{"formula": "an intermediate of the gas-phase ligand exchange Cu(hfac)(cod) + BH3 → CuH(cod) + BH2OC(CF3)(CHC(CF3)(O))", "case": "singlet, with both the old and the new bonds; cod: 1,5-cyclooctadiene, hfac: hexafluoroacetylacetonate", "xc": "ωB97M-V//ωB97X-D3(BJ)", "remark": "not checked against measurements", "relative enthalpy at 298 K (vs. separated reactants) [kJ mol⁻¹]": -81.7}
{"formula": "trigonal Cu2Al3", "sg": "P-3m1, no. 164", "case": "freestanding 0.82 nm thick membrane with (11-20) surface orientation, made, 4-layer slab at 300 K, current in the [1-100] direction", "xc": "PBEsol on rescaled r²SCAN geometries", "remark": "not checked against measurements", "ballistic conductance per unit width [G₀/nm]": 6.34, "area-specific ballistic conductance G_bal/A [×10¹⁵ S/m²]": 0.599, "per-area ballistic conductance ratio (G/A)/(G/A)_bulk": 1.01, "conductivity relative to bulk at the same constant relaxation time": 0.835}
{"formula": "Ti5Si3", "sg": "P63/mcm", "case": "C on Si's site near Si on Ti's site, replacing one 4d Ti atom", "xc": "PBEsol + defect scattering theory", "remark": "not checked against measurements; only the initial slope, as a whole at.% may add far less; probably only metastable against splitting into two defects", "isotropic average of the dilute-limit defect resistivity per at.% [μΩ cm per at.%]": 107}
{"formula": "wurtzite gallium nitride", "sg": "P63mc, no. 186", "case": "Cl interstitial, +1 charge state, 1 × 10²⁰ defects per cm³, excluding phonon scattering by free carriers", "xc": "PBEsol (partly with r²SCAN force constants) + T-matrix and Boltzmann transport", "remark": "the same calculation in r2SCAN missed its lab check on dopants that give free carriers; the defect's scattering is probably a little low", "mean phonon-defect scattering rate τ⁻¹ at 1 THz from the force-constant perturbation V_K alone [ns⁻¹]": 1.1, "mean phonon-defect scattering rate τ⁻¹ at 1.5 THz from the force-constant perturbation V_K alone [ns⁻¹]": 10, "mean phonon-defect scattering rate τ⁻¹ at 2 THz from the force-constant perturbation V_K alone [ns⁻¹]": 88, "mean phonon-defect scattering rate τ⁻¹ at 3 THz from the force-constant perturbation V_K alone [ns⁻¹]": 49, "mean phonon-defect scattering rate τ⁻¹ at 4 THz from the force-constant perturbation V_K alone [ns⁻¹]": 84, "mean phonon-defect scattering rate τ⁻¹ at 6 THz from the force-constant perturbation V_K alone [ns⁻¹]": 80}
{"formula": "anatase TiO2 supercell of 12 formula units with 2 Zn and 4 Sb substituting for Ti", "case": "most stable configuration found, fully relaxed cell", "xc": "HSE06 on r²SCAN+rVV10 geometries", "remark": "the same calculation in r2SCAN+rVV10 missed its lab check; these methods wrongly put other TiO2 phases below rutile", "energy relative to rutile [meV per formula unit]": 32.5}
{"formula": "a shorted capacitor of wurtzite Al0.67Sc0.33N (0001) on Pt(111) and under Hf-ended HfN(111)", "case": "8 cation planes thick, ordered alloy with zigzag chains of the rarer cation, fcc Pt and rock-salt HfN strained to fit the film, abrupt single-domain model, polarized away from the top interface, at the interface that the polarization points away from", "xc": "r²SCAN+rVV10", "remark": "not checked against measurements", "density of atomic contacts across the interface between film-side Al and electrode-side Hf [per nm²]": 21.7, "smallest interatomic separation between film-side Al and electrode-side Hf [angstrom]": 3.23, "avg. contact length, film Al to electrode Hf [angstrom]": 3.24}
{"formula": "amorphous Ga-Zn oxide (Ga:Zn = 2:1)", "case": "Zn atom (with a share of the trapped electrons; neighbours O at 2.10, 2.12 and 2.14 Å; nearest metal Ga at 2.43 Å; 4.0 Å from the defect) at interstitial H (charge -1; as a hydroxyl; nearest metals Ga at 2.4 Å, Zn at 2.7 Å, Ga at 2.8 Å, Ga at 3.0 Å and Ga at 3.0 Å)", "xc": "DFT (r2SCAN)", "remark": "a learned potential made the glass; metals trap two of the electrons", "gain ΔN_s in sphere-integrated s-state occupation, referenced to the same atom in the defect-free system": 0.09}
{"formula": "Co(Me-amd)2 adsorbed on Si-terminated CoSi2(111) precovered with 6.1 I per nm²", "case": "1.49 nm² cell, Me-amd: N,N'-dimethylacetamidinate", "xc": "rev-vdW-DF2", "remark": "this method missed its lab check on clean surfaces; an adsorbed state may be short-lived; the search may have missed a lower arrangement of the layer", "energy of adsorption (negative = exothermic) [eV]": -1.15}
{"formula": "anatase titanium dioxide", "case": "substitutional Cu impurity at the Ti site, μ_tot(q = +1) = 4 μB, μ_tot(q = 0) = 3 μB", "xc": "DFT (r2SCAN)", "remark": "the same atoms are lower as another defect", "mass-weighted structural difference ΔQ = (Σ m_i ΔR_i²)^½ between charge states +1 and 0 [amu^½ Å]": 2.16, "largest shift in atomic position between the relaxed +1 and 0 charge states [angstrom]": 0.16}
{"formula": "monoclinic ZrO2", "sg": "P21/c", "case": "interstitial C, net spin 0 μB at charge +4 and 1 μB at charge +3, in a metastable form at charge +4", "xc": "DFT (r2SCAN)", "remark": "one charge is never the lowest (negative U)", "mass-weighted structural difference ΔQ = (Σ m_i ΔR_i²)^½ between charge states +4 and +3 [amu^½ Å]": 2.72, "largest shift in atomic position between the relaxed +4 and +3 charge states [angstrom]": 0.40}
{"formula": "H2O2 adsorbed on a Rh(111) slab already carrying 2.5 Me-amd per nm²", "case": "1.57 nm² cell, Me-amd: N,N'-dimethylacetamidinate", "xc": "rev-vdW-DF2", "remark": "this method missed its lab check on clean surfaces", "energy of adsorption (negative = exothermic) [eV]": -0.85}
{"formula": "As dangling bond (backed by one Al, one Ga and one In) with added NH2 near the interface of Al2O3 on As-terminated In0.5Ga0.5As(001)", "case": "in In0.5Ga0.5As, 0.8 Å from the lower As-terminated In0.5Ga0.5As(001)/Al2O3 interface (no. 2)", "xc": "DFT (r2SCAN)", "remark": "one site in one model; the carrier is trapped on other atoms nearby; the site was built around H, so may be tight; a lower structure may be missing; the passivant also bonds to other atoms; not checked against measurements", "dissociation energy into the defect plus a free NH2 radical (positive if bound), charge 0 conserved [eV]": 2.99}
{"formula": "the aqueous cleavage of the Ge-O bond of Ge(GeH3)(OH)2-OGeH3 (a cluster model of germanium's native oxide) by HF2⁻", "case": "3 further explicit waters, etchant at 1 mol/L, associative path", "xc": "ωB97M-V/SMD//B3LYP-D4", "remark": "this method missed its lab check", "ΔG‡(25 °C, largest rise from reactants or any earlier minimum) [kJ mol⁻¹]": 41.0, "log10 of the pseudo-first-order Eyring rate constant per bond in s⁻¹ at 25 °C and 1 mol/L etchant": 5.6, "log10 of the bimolecular Eyring rate constant per bond (L mol⁻¹ s⁻¹, 25 °C, dilute limit)": 5.6}
{"formula": "CH3CH2I* → CH3CHI* + H* on Ru(0001) with 1.3 1,5-cyclooctadiene molecules per nm² preadsorbed", "case": "1.59 nm² cell, cod: 1,5-cyclooctadiene", "xc": "harmonic transition-state theory on r²SCAN+rVV10//rev-vdW-DF2", "remark": "the same calculation in rev-vdW-DF2 missed its lab check on clean surfaces' barriers; a lower path, on which other bonds change too, may exist; any barrier to entering the layer is left out; may be too fast, as any rise to the separated fragments isn't counted; a reactant or product has no intact minimum; further bonds break past the saddle", "common logarithm of the reaction probability per surface collision from the gas phase at 300 °C, layer blocking not included": 0.0}
{"formula": "rhombohedral bismuth selenide", "sg": "R-3m, no. 166", "case": "substitutional Be impurity at the Bi site, Δμ_i = 0 for all elements, relative to the elemental phases", "xc": "hybrid DFT (HSE06)", "remark": "not checked against measurements", "energy of defect formation with the Fermi level at the gap centre [eV]": 0.08, "defect charge state q (E_F at midgap) [e]": -1, "defect formation energy ΔH_D,q (q = +1, E_F = E_V) [eV]": 0.22, "defect formation energy ΔH_D,q (q = -1, E_F = E_V) [eV]": 0.50}
{"formula": "gas-phase GeH4 activation by CuCl through oxidative addition to yield CuH(GeH3)Cl", "xc": "transition-state theory with Eckart tunneling on PBE0-D3(BJ)//ωB97X-D3(BJ)", "remark": "the same calculation in ωB97M-V missed its lab check on rates; needs a change of spin, so may be far slower; may be far slower at low pressure; a path in another spin may be far faster", "log10 of the high-pressure-limit rate constant (cm³ molecule⁻¹ s⁻¹) for the triplet pathway at 100 °C": -41.7, "log10 of the high-pressure-limit rate constant (cm³ molecule⁻¹ s⁻¹) for the triplet pathway at 200 °C": -35.1, "log10 of the high-pressure-limit rate constant (cm³ molecule⁻¹ s⁻¹) for the triplet pathway at 300 °C": -30.8, "log10 of the high-pressure-limit rate constant (cm³ molecule⁻¹ s⁻¹) for the triplet pathway at 400 °C": -27.7}
{"formula": "α-cristobalite SiO2 (101) with silanol number α_OH = 4.9 nm⁻² (single silanols)", "case": "C atom (in C4H12NSi; bonded to 3 H and N; one of 2 alike) of the adsorbed product of the step O-H* + SiMe2(NMe2)2 → O-SiMe2(NMe2)* + HNMe2, adsorbate coverage of 0.61 per nm²", "xc": "PBEsol ΔSCF on r²SCAN+rVV10 geometries", "remark": "not checked against measurements; the product may have lower forms", "C 1s core-level shift with respect to C bound to 3 H and N in gaseous bis(dimethylamino)dimethylsilane [eV]": 0.19}
{"formula": "fluorinated ZnO(10-10) in the wurtzite structure, 11.9×10¹⁴ F/cm²", "case": "ligand transfer F* + SiCl2(CH3)2 → Cl* + SiFCl(CH3)2, which hands Cl to a top Zn atom (originally bonded to 4 F and 1 O), in-plane supercell area: 1.34 nm2", "xc": "ωB97M-V//r²SCAN+rVV10", "remark": "r2SCAN+rVV10 missed its lab check on barriers; a higher saddle may lie on the way; a more strongly bound state lies off this path; the surface is metastable, as it has a lower form", "E_a,overall (largest rise from any state to a later one, incl. desorption) [eV]": 0.61}
{"formula": "reaction of In(OH)F(H2O)–OIn(OH)2(H2O) (model compound for In2O3) with HF and the H3O⁺ ion that cleaves the In–O linkage in water", "case": "explicit solvation by 3 extra waters, 1 molar etchant in preassociated form, bond from metal to entering group formed first", "xc": "ωB97M-V/SMD//B3LYP-D4", "remark": "this method missed its lab check; a structure keeps a stray imaginary mode; the metal has fewer neighbors than in many solids, so may react far more easily than its film; the metal may hold too few waters; ωB97M-V's barriers on metals are below measured ones; forms with a further bridge, which can be much lower, were left out", "gas-phase electronic energy component of the Gibbs free energy of activation at 25 °C [kJ mol⁻¹]": 46.4, "continuum solvation contribution to the Gibbs energy of activation at 25 °C [kJ mol⁻¹]": 14.7, "contribution of the zero-point energy change to the free energy of activation at 25 °C [kJ mol⁻¹]": -7.8, "thermal contribution to the activation enthalpy (excluding zero-point energy) at 25 °C [kJ mol⁻¹]": 2.1, "entropic barrier −TΔS‡ at 25 °C [kJ mol⁻¹]": -4.8}
{"formula": "lone Sn ad-atom on Au(111)", "xc": "transition-state theory on PBEsol with r²SCAN+rVV10's prefactor", "remark": "the same calculation in r2SCAN+rVV10 missed its lab check on barriers; the prefactor is assumed, and may be tenfold off", "rate per path of the adatom exchange mechanism with a surface-layer atom at 25 °C [s⁻¹]": 1.4, "rate per path of the adatom exchange mechanism with a surface-layer atom at 100 °C [s⁻¹]": 370, "rate per path of the adatom exchange mechanism with a surface-layer atom at 250 °C [s⁻¹]": 220000, "rate per path of the adatom exchange mechanism with a surface-layer atom at 400 °C [s⁻¹]": 7.6e+06}
{"formula": "clean Si(111)(2×2), adatom–rest-atom model", "case": "surface Si atom (bonded to 3 Si, and to C of the adsorbate; 0.2 Å above the adsorbate-free surface's top heavy atom) beside reacted GaMe3 (split into C2H6Ga (on Si) and CH3 (on Si)), adsorbate coverage of 0.65 per nm²", "xc": "r²SCAN+rVV10", "remark": "the real surface's full reconstruction is left out; other products may be lower", "bond length d(Si-Si) [angstrom]": 2.47, "r(Si_surf–C_ads) [angstrom]": 1.88}
{"formula": "amorphous In-Ga-Zn oxide (In:Ga:Zn = 5:1:6)", "case": "Zn atom (bonded to 4 O; 3.32 Å from the defect) at an O vacancy (charge 0; the missing O was bonded to 1 In, 1 Ga and 2 Zn; nearest metals Ga at 1.4 Å, Zn at 1.6 Å, Zn at 1.7 Å, In at 2.7 Å and Zn at 3.3 Å)", "xc": "LAK on r²SCAN geometries", "remark": "such values missed their lab check; a learned potential made the glass; the sign means little, as η is near 1", "QCC C_Q for Zn-67 [MHz]": 17.6}
{"formula": "SiH3(NMe2) adsorbed on GaAs(100)-(2×2), ending in As dimers with one H each", "case": "undissociated, 0.78 molecules/nm²", "xc": "RPBE-D3//r²SCAN+rVV10", "remark": "not checked against measurements", "adsorption energy, defined as E(adsorbate/surface) − E(surface) − E(free adsorbate) [eV]": -0.46}
{"formula": "β-Si3N4 (0001) surface without adsorbates", "case": "F atom (in C2F3; bonded to C; F-C 1.31 Å) of reacted hexafluorobutadiene (split into C2F3 (on N and Si), C2F2 (on N and Si) and F (on Si)), adsorbate coverage of 0.67 per nm²", "xc": "r²SCAN on r²SCAN+rVV10 geometries", "remark": "the surface is metastable, as it has a lower form; other products may be lower; less sure, as electrons probably drifted into a level that the hole pulls down", "final-state Bader charge of F, including the core-hole charge [e]": 0.05, "screening electrons gained by the adsorbate with the core hole (Bader count, which overstates charge transfer)": 0.59}
{"formula": "bare r-SnO2(110) (rutile phase)", "case": "F atom (bonded to Sn of the surface) of reacted MoF6 (split into F5Mo (on O and Sn) and F (on Sn)), adsorbate coverage of 0.78 per nm²", "xc": "r²SCAN on r²SCAN+rVV10 geometries", "remark": "other products may be lower", "initial-state Bader charge of F (no core hole) [e]": -0.72, "final-state Bader charge of F, including the core-hole charge [e]": 0.02, "screening electrons gained by the adsorbate with the core hole (Bader count, which overstates charge transfer)": 0.18}
{"formula": "Hf[N(CH3)2]4 adsorbed on a bare IrO2(110) slab", "case": "coverage 0.83 per nm², reacted: split into HfC8H23N4 (on Ir and O) and H (on Ir), 1 C-H bond opened", "xc": "rev-vdW-DF2", "remark": "the same calculation in r2SCAN+rVV10 missed its lab check; the thin slab distorts", "reaction energy for chemisorption from the gas, with reaction at the surface (negative = exothermic) [eV]": -6.67}
{"formula": "Ni(CH2CHCH2)2* → Ni(CH2CHCH2)(CH2CHCH)* + H* on Al/Ni-terminated NiAl(110) with 5.3 preadsorbed C2H5 per nm²", "case": "periodic surface cell of 0.94 square nanometres", "xc": "harmonic transition-state theory on rev-vdW-DF2", "remark": "this method missed its lab check on clean surfaces' barriers; the layer has a lower arrangement that the search missed; the layer rearranges into a higher form than its reference, and a lower one may exist; may be too fast, as any rise to the separated fragments isn't counted", "log10 k_fwd (s⁻¹) at 200 °C": -4.8, "log10 k_fwd (s⁻¹) at 300 °C": -2.0, "log10 k_fwd (s⁻¹) at 400 °C": 0.1, "common logarithm of the reaction probability per surface collision from the gas phase at 300 °C, layer blocking not included": -14.6}
{"formula": "reaction NH2OH + GeH(GeH3)3 → Ge(GeH3)3(ONH2) + H2 in aqueous solution", "case": "un-ionized molecules at 1 M in pure water, without explicit solvation", "xc": "ωB97M-V/C-PCM//B3LYP-D4", "remark": "checked against only a few measurements", "Δ_rG(25 °C) [kJ mol⁻¹]": 12.9}
{"formula": "interstitial Ge in amorphous Si2N2O", "case": "in the 0 charge state, mean over the most stable site of each cell", "xc": "DFT (r2SCAN)", "remark": "this method missed its lab check; a learned potential made the glass; the guest binds to a flaw of the glass in some cells", "nearest-neighbor distance of Ge [angstrom]": 1.83}
{"formula": "orthorhombic nickel monosilicide", "sg": "Pnma, no. 62", "case": "germanium–oxygen pair, where germanium replaces silicon and oxygen is displaced from the center of a vacant nickel site,, MnP-type, 96-site supercell, pair separation 2.86 Å, lattice-site separation 2.39 Å, no common host neighbors, O coordinated by 3 Si", "xc": "DFT (r2SCAN)", "excess relaxation volume of the pair over the two separated defects combined [Å³]": -0.5, "maximum displacement d_max of the host atoms [angstrom]": 0.32, "Ge Bader charge [e]": 0.27, "d_min(Ge-Ni) [angstrom]": 2.32, "Ge off-site displacement [angstrom]": 0.08, "O Bader charge [e]": -1.73}
{"formula": "an O vacancy near the interface of amorphous Al2O3 on monolayer WSe2", "case": "4.9 Å into the amorphous Al2O3 from interface 2, at a site bonded to 3 Al", "xc": "r²SCAN+rVV10", "remark": "one site in one model; a metastable level in HSE06; the same calculation in HSE06 missed its lab check", "E_t − E_V (+1/0, ML WSe2) [eV]": 0.51}
{"formula": "bare (100)-oriented germanium surface with asymmetric dimers in a primitive (2×2) pattern", "case": "C atom (bonded to H, 2 C and Pt) of intact adsorbed Pt(MeCp)Me3, adsorbate coverage of 0.78 per nm²", "xc": "PBEsol ΔSCF on r²SCAN+rVV10 geometries", "remark": "its lab check passed, but had no case like this; partly dissociated, with a bond stretched by over 18%; at best metastable, as a reacted form is lower; less sure, as electrons probably drifted into a level that the hole pulls down", "C 1s core-level binding energy (CLBE, from the surface's pre-adsorption vacuum level, aligned to one measured peak) [eV]": 289.15}